DFT results

Task: estimate the DFT (r2SCAN) result for tetragonal PbMoO2S (space group P4/mmm).
Answer: computed electronic band gap 0.0 eV

Q: What does rSCAN give for trigonal Ge2SbGaTe5 (space group P3m1) ((0001)-plane biaxial strain: +1.6%)?
A: The computed electronic band gap is 0.0 eV.

Q: What does r2SCAN+rVV10 give for monoclinic ordered GeSe0.75Te0.25 (space group Pm)?
A: The computed electronic band gap is 0.7 eV.

Task: estimate the DFT-PBEsol result for TiAl (space group P-6m2) (-3% biaxial strain in the (0001) plane).
Answer: computed electronic band gap 0.0 eV
In the lab, unstrained TiAl (phase not stated) shows a band gap of 0 eV (metallic, no gap).

Task: estimate the rev-vdW-DF2 result for tetragonal ordered Sn0.5Ge0.5O (space group P4/nmm) (+3% uniaxial deformation along [110]).
Answer: computed electronic band gap 1.1 eV

Q: What does DFT-PBEsol give for monoclinic ordered Cd0.2Zn0.8S0.8Te0.1Se0.1 (space group Pm)?
A: The computed electronic band gap is 0.6 eV.

Task: estimate the rSCAN result for Ti6C5 (space group C2/m) (on the lattice of Hf6C5).
Answer: computed electronic band gap 0.0 eV

Task: estimate the HSE06@PBE result for trigonal ordered Mg0.5Zn0.5Se0.5Te0.5 (space group P3m1).
Answer: computed electronic band gap 2.5 eV

Task: estimate the DFT-PBE result for La4HfZr2O12 (space group R-3) (+2% uniaxial strain along [11-20]).
Answer: computed electronic band gap 3.9 eV

Q: What does HSEsol give for orthorhombic Hf2ZrSiO8 (space group Pmm2) (at the lattice parameters of Hf2ZrTiO8)?
A: The computed electronic band gap is 2.8 eV.

Q: What does r2SCAN+D3(BJ) give for orthorhombic ordered CdSnAs0.5P1.5 (space group Fmm2) (remark: doubtful: the gap is so narrow that the bands may be crossed or inverted)?
A: The computed electronic band gap is 0.1 eV.

Task: estimate the HSE03 result for rhombohedral PbSc2B2S7 (space group R32).
Answer: computed electronic band gap 3.0 eV

Q: What does DFT (r2SCAN) give for Li2Mg2CO (space group R3m) (at 4.5 GPa)?
A: The computed electronic band gap is 0.0 eV.

Task: estimate the DFT-PBE result for tetragonal ordered Rb0.5Li0.5Au (space group P4/mmm) (under an applied pressure of 2 GPa).
Answer: computed electronic band gap 0.0 eV

Task: estimate the DFT-PBEsol result for LaScPb (space group I4/mmm).
Answer: computed electronic band gap 0.0 eV

Q: What does hybrid DFT (HSE06) give for orthorhombic TiZr2O6 (space group Immm)?
A: The computed electronic band gap is 3.3 eV.

Task: estimate the PBE0@PBE result for alpha-SnSe (space group Pnma) (+2.4% biaxial strain in the (100) plane) (remark: doubtful: the step to a band edge, which was taken from another method's bands, may not hold here).
Answer: computed electronic band gap 1.8 eV
Experimentally, unstrained SnSe (orthorhombic, Pnma) has a band gap of 0.9 eV.

Task: estimate the PBE+SOC result for WGeSi (space group I4mm) (+0.75% biaxial strain in the (100) plane).
Answer: computed electronic band gap 0.0 eV

Task: estimate the GLLB-SC result for a freestanding sheet of ZrS2.
Answer: computed electronic band gap 2.5 eV

Q: What does LAK give for a freestanding sheet of Zr2SnPtSe8?
A: The computed electronic band gap is 0.8 eV.

Q: What does PBE+D3(BJ) give for trigonal Zn3SSe2 (space group P3m1) (+1% uniaxial deformation along [1-100])?
A: The computed electronic band gap is 1.4 eV.

Task: estimate the hybrid DFT (HSE06) result for ScYAl2O6 (space group Imm2).
Answer: computed electronic band gap 5.6 eV

Q: What does DFT-PBEsol give for Mg3ZnO4 (space group Pmmm) (-3% uniaxial strain along [100], other dimensions held)?
A: The computed electronic band gap is 3.1 eV.

Task: estimate the DFT (r2SCAN) result for trigonal ZrReS3Te (space group P3m1).
Answer: computed electronic band gap 0.0 eV